First-principles data

* rhombohedral Co3Pd2Ni3(11-20) slab (space group R3m), 3.8 Å thick layer: PBEsol surface energy 2.35 J/m^2
* trigonal MgZrSb2(10-10) slab (space group P-3m1), 10.6 Å thick layer: r2SCAN+SOC (remark: doubtful: it includes the strain energy of another functional's geometry) surface energy 0.81 J/m^2
* monoclinic BaCoTe2O8(100) slab (space group C2/m), 4.2 Å thick layer: r2SCAN+rVV10 (remark: doubtful: it includes the strain energy of another functional's geometry) surface energy 0.82 J/m^2
* orthorhombic IrIn2O6(100) slab (space group Pnnm), 10.0 Å thick layer: HISS+SOC (remark: doubtful: it includes the strain energy of another functional's geometry) surface energy 0.80 J/m^2